First-principles data

amorphous InGaZnO4 with 6.9×10¹⁴ OH/cm², reaction O-H* + Ru(tmm)(CO)3 → O-Ru(CO)3(tmm·H)* (Ru(tmm)(CO)3 = tricarbonyl(trimethylenemethane)ruthenium) at a full inhibitor layer of (dimethylamino)trimethylsilane (bound by SiMe3(NMe2) + H* → SiC3H9* + C2H7N; 3.4 per nm²), less one molecule per cell,, 1.16 nm² cell
functional: optB88-vdW//r2SCAN+rVV10
remark: not checked against measurements; from a constrained structure, not a true saddle; one patch of a glass that a learned potential made; the slab has a lower form; the true top may be higher
ΔE‡ relative to the separated reactants: 1.19 eV
ΔE‡ (from the adsorbed state): 1.94 eV
ETS(inhibited) − ETS(uninhibited), each at its best site: 1.04 eV

dissociation of adsorbed cyclo[C(C(C)(CH3))CHCHC(CO)CHCH] into cyclo[C(C(C)(CH2))CHCHC(CO)CHCH]* and H* on Ru(10-11)
functional: harmonic transition-state theory on optB88-vdW//rev-vdW-DF2
remark: the same calculation in rev-vdW-DF2 missed its lab check on barriers
log₁₀ of the forward rate constant kf (s⁻¹) at 200 °C: 5.4
log₁₀ of the forward rate constant kf (s⁻¹) at 300 °C: 6.7
log₁₀ of the forward rate constant kf (s⁻¹) at 400 °C: 7.6
log10 of the reverse reaction rate per site in s⁻¹ at unit coverages and 300 °C: 4.6

S-doped Σ11(332)[1-10] symmetric tilt grain boundary in bcc Mo, interstitial, 1.07 solute atoms per nm²
functional: LAK + Landauer transport
remark: the same calculation in r2SCAN missed its lab check on pure metals' clean boundaries; may not be converged
excess specific resistance relative to the clean boundary: 0.005 fΩ m²
resistance-area product: 0.962 fΩ m²
average electron reflection coefficient: 52.7 %
conductance per area from the Landauer formula: 0.5478 ×10¹⁵ S/m²

zinc-blende GaAs [F-43m], Cr on Ga's site, net spin 3 μB at charge 0 and 4 μB at charge -1
functional: r2SCAN + one-dimensional multiphonon theory with HSE06 coupling
remark: from an extrapolated curve; other routes probably dominate; such values missed their lab check badly, and real capture can be far faster
electron trapping cross-section at room temperature, direct multiphonon mechanism, trap charge 0 before capture: 5e-20 cm²
σp (direct multiphonon, 300 K, q = -1): 6.3e-22 cm²

H_i near the a-HfO2/a-In3GaZn2O8 interface, 6.3 Å into the amorphous In3GaZn2O8 from interface 1, bonded to 1 O at charge +1, bonded to 2 In at charge -1, Fermi level at the VBM of amorphous In3GaZn2O8, against H2 molecules
functional: HISS
remark: one site in one model; not checked against measurements
formation energy (q = +1): -3.52 eV
formation energy (q = 0): 2.36 eV

isolated neutral Ga–Tl atom pair, lowest electronic state found, classical scattering by the repulsive part of the potential, by centre-of-mass energy
functional: scalar-relativistic ωB97M-V
remark: not checked against measurements
transport cross-section σtr at E = 100 eV: 4.84 Å²
transport cross-section σtr at E = 300 eV: 3.16 Å²
transport cross-section σtr at E = 1000 eV: 1.77 Å²
transport cross-section σtr at E = 3000 eV: 0.981 Å²

beta-Si3N4 [P63/m], P on Si's site next to a vacancy of N, charge +1, spin 1/2, on the N site with 3 Si at a mean 1.74 Å, about C1 symmetry, nucleus: Si with 4 N at 1.73 Å, 5.89 Å from the atom with the most spin
functional: DD-PBE0 on HSE06 geometries
remark: this charge is never the stable one
net unpaired spin inside the atomic Voronoi polyhedron: 0.008 electrons

Mo(NH)I* decomposition to Mo(NH)* + I* over Mo/N-terminated β-Mo2N(001)
functional: optB88-vdW//rev-vdW-DF2
remark: the same calculation in rev-vdW-DF2 missed its lab check; the program warned about an electronic state
forward barrier Ea,fwd, referenced to the adsorbed reactant: 0.43 eV

AlIr [Pm-3m, cubic], P_i migration
functional: PBEsol + harmonic transition-state theory on rescaled r2SCAN geometries and vibrations
remark: not checked against measurements; the real crystal is probably full of vacancies, unlike this ideal one; the small cell strains the interstitial, raising its energy; the small cell strains the saddle, raising its energy; most of the impurity would be trapped at vacancies, so a measured diffusivity would be lower
log₁₀ D (D in m²/s) at 100 °C: -15.5
log₁₀ D (D in m²/s) at 400 °C: -11.7
log₁₀ D (D in m²/s) at 800 °C: -9.9
diffusion activation energy Q (from the slope of the Arrhenius plot at 400 °C): 0.64 eV
log10 of the diffusion pre-exponential factor D0 (m²/s) at 400 °C: -6.9

gaseous RuHF, name: fluorohydridoruthenium
functional: ωB97M-V//ωB97X-D3(BJ)
remark: not checked against measurements; a ground state's spin is unsure
IP_vert: 9.84 eV
ionization energy (adiabatic): 8.90 eV
EA_vert: 1.83 eV
adiabatic electron affinity (EA_a): 1.96 eV

the Σ17 (530)[001] symmetric tilt grain boundary in fcc Au
functional: r2SCAN
remark: this method missed its lab check
interfacial energy of the grain boundary: 0.416 J/m2
excess volume per unit area: 0.31 Å

CdF2(111), reaction Cd(CH3COO)* + F* → Cd vacancy + CdF(CH3COO)(g) at a top Cd atom (originally bonded to 7 F), 1.50 nm² cell
functional: HSE06-D3(BJ)//r2SCAN+rVV10
remark: not checked against measurements
energy to desorb the etch product: 4.24 eV

the aqueous conversion of [VOCl(OH)2(H2O)]⁻ (trigonal bipyramidal, doublet) to [VOCl(OH)2]⁻ (tetrahedral, doublet), balanced by liquid water
functional: LC-ωPBE-D3(BJ)/SMD//B3LYP-D4 with no outer waters
remark: not checked against measurements
Gibbs energy change under standard-state conditions at 25 °C: 12.9 kJ/mol

monoclinic HfO2 [P21/c], Cr on Hf's site, charge -1, spin 3/2, about C1 symmetry, nucleus: Cr with 6 O at 1.92 to 2.23 Å, part of the defect and with the most spin
functional: r2SCAN on HSE06 geometries
net unpaired spin inside the atomic Voronoi polyhedron: 2.848 electrons

reaction of the silicon oxynitride model cluster Si(NHSiH3)(OSiH3)(OH)-OSiH3 with H3PO4 in water to break the Si–O bond, 3 further explicit waters, etchant at 1 mol/L, associative path
functional: LC-ωPBE-D3(BJ)/SMD//B3LYP-D4
remark: this method missed its lab check
Gibbs energy of activation at 25 °C taken as the largest increase from the reactants or any preceding minimum: 69.7 kJ/mol
log10(k_Eyring/s⁻¹) per bond at 25 °C with 1 mol/L etchant: 0.6

wurtzite Al0.67Sc0.33N doped with 16.7% B on the cation sites, stress-free, one quasi-random Al24Sc16B8N48 cell
functional: r2SCAN+rVV10
effective number of nearest neighbors of N: 2.8
average length of bonds to N: 1.782 Å